First-principles data

According to r2SCAN meta-GGA, ruthenium substituting for tungsten in intermetallic WRh$_{3}$ (space group P6$_{3}$/mmc) (1 in 6) has a substitution energy E$_{sub}$ of 1.4 eV.

At the r2SCAN meta-GGA level, a neutral missing sulfur atom in Y$_{2}$SiS (space group I4$_{1}$/amd) (32-atom cell) shows an average outward breathing displacement of the defect's nearest neighbours of 0.043 Å and a maximum host-atom displacement of 0.049 Å.

At the SevenNet-0 (machine-learned potential) level, intermetallic ZrFe$_{2}$Zn$_{20}$ (space group Fd$\bar{3}$m) shows an enthalpy of formation of -0.1 eV atom⁻¹.

According to HSE06 hybrid DFT, tin substituting for indium in MgZr$_{4}$InC$_{2}$ (magnesium zirconium indium carbide) (space group P$\bar{6}$m2) (1 in 4) has a mean density of states in a window of roughly ±0.4 eV centred on E$_{F}$ of 0.392 states/eV per atom.

At the HISS level, the (110) facet of half-Heusler PdZrGe (4.3 Å film) shows an electron affinity χ of 3.5 eV.

According to r2SCAN meta-GGA, the (010) facet of intermetallic TaNb$_{5}$Ru$_{6}$ (space group Immm) (10.3 Å film) has an average nearest-neighbor distance ⟨d$_{NN}$⟩ of 2.601 Å, a distance between the top and bottom atomic planes of the slab of 9.776 Å and a minimum nearest-neighbour distance of 2.505 Å.

At the BEEF-vdW level, the (11$\bar{2}$0) facet of O3-sodium titanium disulfide (6.9 Å film) shows a mean density of states in a window of roughly ±0.2 eV centred on E$_{F}$ of 0.619 states/eV per atom.

At the r2SCAN-L level, a neutral Ti vacancy (4-fold site) in Ti8CN4 (space group R-3m) (26-atom cell, from the pure elements) (remark: doubtful: it includes the strain energy of another functional's geometry) shows an E$_{form}$ of 3.9 eV.

At the HSE12s level, hafnium substituting for strontium in intermetallic SrCoGa$_{5}$ (space group P4/mmm) (1 in 4) shows a mean density of states in a window of roughly ±0.4 eV centred on E$_{F}$ of 0.280 states/eV per atom.

According to r2SCAN meta-GGA, Hf2TiGe2 (space group P4/mbm) has a mean density of states in a window of roughly ±0.4 eV centred on E$_{F}$ of 0.700 states/eV per atom.

According to vdW-DF-C09, selenium substituting for nitrogen in Y$_{2}$CN$_{2}$O$_{2}$ (space group P$\bar{3}$m1) (1 in 18) has a net magnetic moment of the simulation cell (spin only) of 1 μB and a maximum atom-resolved spin moment of 0.452 μB.

According to HSE06 hybrid DFT, the (100) facet of intermetallic Ta$_{4}$In (space group C2/m) (13.5 Å film) has a calculated electronic band gap of 0.0 eV.

At the optB88-vdW level, hexagonal dicobalt phosphide shows a mean density of states in a window of roughly ±0.4 eV centred on E$_{F}$ of 1.029 states/eV per atom, a near-E$_{F}$ spin polarization of -47.38 % and a maximum atom-resolved spin moment of 0.722 μB.

According to r2SCAN+SOC, the (10-10) surface of Mg3PtAl3Ge2 (space group P-62m) (11.7 Å film) has a mean density of states in a window of roughly ±0.2 eV centred on E$_{F}$ of 0.198 states/eV per atom.

According to revTPSS, PtN2 (space group Pa-3) has a calculated smallest direct gap of 1.756 eV.

At the r2SCAN+rVV10 level, Ag2TcI6 (space group R-3) shows a mean density of states in a window of roughly ±0.4 eV centred on E$_{F}$ of 0.835 states/eV per atom.

According to WC, a neutral missing iron atom in La$_{2}$FeAlO$_{6}$ (lanthanum iron aluminum oxide) (space group I4/m) (40-atom cell, from the pure elements) (remark: not the ground state; doubtful: it includes the strain energy of another functional's geometry) has an E$_{form}$ of 3.6 eV.

According to vdW-DF2, gold substituting for nickel (site 2 of 2) in intermetallic Pt$_{2}$Ni$_{3}$Cu$_{5}$ (space group P$\bar{6}$m2) (16.7% Au) (remark: doubtful: the cells may be in different spin or electronic states, so their differences needn't come from the stated change) has a near-E$_{F}$ spin polarization of -7.80 % and a net magnetic moment of the simulation cell (spin only) of 0.531 μB.

At the r2SCAN+rVV10 level, Co$_{2}$GaGe (cobalt gallium germanide) (space group Fm$\bar{3}$m) shows a mean density of states in a window of roughly ±0.4 eV centred on E$_{F}$ of 0.333 states/eV per atom, a near-E$_{F}$ spin polarization of 22.81 % and a maximum atom-resolved spin moment of 0.803 μB.

According to N12, the (11$\bar{2}$0) facet of CdKSbCl$_{6}$ (space group P312) (6.8 Å film) has an electron affinity χ of 3.4 eV.

At the PBEsol+SOC level, the (111) facet of Cu3Au-type InPt$_{3}$ (4.6 Å film) (remark: doubtful: it includes the strain energy of another functional's geometry) shows a surface energy of 1.6 J m-2.

At the HSE06 hybrid DFT level, Au substituting for Ru in WRuNi2 (space group I-4m2) (1 in 8) (remark: doubtful: it includes the strain energy of another functional's geometry) shows a substitution energy E$_{sub}$ of 0.7 eV.

At the r2SCAN meta-GGA level, silicon substituting for chromium in C11b AlCr$_{2}$ (1 in 18) shows a mean density of states in a window of roughly ±0.4 eV centred on E$_{F}$ of 0.708 states/eV per atom.

According to rVV10, a neutral missing platinum atom (next to 5 Se and 1 Te) in a sheet of Pt$_{2}$Se$_{3}$Te (24-atom cell) (remark: doubtful) has a work function of 5.3 eV.

At the r2SCAN+rVV10 level, the (001) facet of intermetallic Fe$_{2}$Ir (space group C2/m) (11.7 Å film) shows a mean density of states in a window of roughly ±0.2 eV centred on E$_{F}$ of 0.715 states/eV per atom, a near-E$_{F}$ spin polarization of -31.89 % and a maximum atom-resolved spin moment of 3.233 μB.

At the r2SCAN+D3(BJ)-ATM level, a two-dimensional (2D) nanosheet of NbWSnS$_{6}$ (niobium tungsten tin sulfide) (space group Cm) (1 layer) shows a work function of 5.9 eV.

At the GGA-PBEsol level, intermetallic La$_{4}$Pd$_{2}$Sn$_{5}$ (space group C2/m) shows an incompressibility of 72 GPa.

At the GGA-PBEsol level, intermetallic YAg$_{2}$Al$_{2}$ (space group Cmme) shows a mean density of states in a window of roughly ±0.4 eV centred on E$_{F}$ of 0.506 states/eV per atom.

At the HSE06 hybrid DFT level, a neutral missing titanium atom (site 1 of 2) in HfTi$_{2}$O$_{6}$ (hafnium titanium oxide) (space group Cm) (36-atom cell) (remark: doubtful: the cell isn't fully relaxed) shows a calculated maximum gap around the Fermi energy of 1.978 eV, a calculated energy separation between the highest filled and lowest empty states of 1.978 eV, a net magnetic moment of the simulation cell (spin only) of 4 μB and a maximum atom-resolved spin moment of 0.864 μB.

At the MS-B86bl level, the (100) surface of UPTe (space group I4/mmm) (8.0 Å film) (remark: doubtful: it includes the strain energy of another functional's geometry) shows a surface energy of 0.7 J m-2.

According to HSE06 hybrid DFT, the (001) facet of Ba$_{2}$NiN$_{2}$ (barium nickel nitride) (space group I4/mmm) (18.9 Å film) has a valence band maximum below the vacuum level of 2.2 eV.

According to HSE06 hybrid DFT, the (001) facet of Cr$_{3}$C (chromium carbide) (space group Pnma) (11.2 Å film) has a work function of 4.5 eV.